Ba2Pd3Sn4Bi (space group P-4m2) by r²SCAN -> unscreened plasma energy of free electrons 3.54 eV, least unscreened plasma energy over polarisations 2.32 eV, lowest plasmon 11.36 eV, plasmonic quality −ε1/ε2 at 633 nm 0.26, sunlight absorbed by an opaque piece 42 %, daylight through a 10 nm film 33 %
TlPb2LaBr8 (space group P2/m) by r2SCAN+rVV10 -> electron mass (along b) 0.36 m_e, electron mass (at 5° from c) 2.0 m_e, electron mass (at 5° from the normal to the bc plane) 18 m_e
ordered Y₃SiTe₀.₅Se₁.₅ (space group C2/m, No. 12) by r2SCAN+rVV10 -> calculated band gap with spin-orbit coupling 0.00 eV
CuSbOSe (space group Pmc2₁, No. 26) by r²SCAN -> mean electron effective mass 0.58 electron masses
C₁₃H₁₂N₂O₃ (space group P-1, No. 2) by r2SCAN+rVV10 -> distance to the next valence band 0.25 eV
V4O5(AsO4)2 (space group P1) by r²SCAN -> net magnetic moment 0.00 μB per atom
NiAl₂O₄ (space group Cm, No. 8) by r2SCAN+U -> formation energy -2.77 eV per atom [measured: NiAl2O4 (cubic, Fd-3m): formation enthalpy = -1939 kJ/mol, or -2.871 eV/atom (298 K)]
Ca₃SeS₂ (space group Immm, No. 71) by r2SCAN shifted to the HSE06 gap -> refractive index at 589 nm (along a) 2.26, refractive index at 589 nm (along b) 2.25, refractive index at 589 nm (along c) 2.26
Rb2KNpO4 (space group C2/m) by r2SCAN shifted to the HSE06 gap -> onset of direct absorption at 1 per μm 3.48 eV, calculated onset above band gap 0.11 eV, onset of direct absorption at 10 per μm 3.50 eV, direct absorption at 589 nm 0.00 per μm, efficiency of an ideal solar cell 0.5 μm thick by direct absorption 1.3 %
LuRhIn (space group Pnma, No. 62) by r²SCAN -> absorption of a small sphere in water (400 to 700 nm) 14 μm²/μm³, absorption of a small sphere in water (700 to 1350 nm) 5.4 μm²/μm³
Ba₃AsBr₂ (space group Immm, No. 71) by r2SCAN+rVV10 -> width of hyperbolic range 0.00 eV, mean interband ε2 from 800 to 2500 nm 0.76
(NH₄)₂MoCl₆ (space group C2/m, No. 12) by r2SCAN+U+rVV10 -> electron mass (along b) 1.1 m_e, electron mass (along c) 1.1 m_e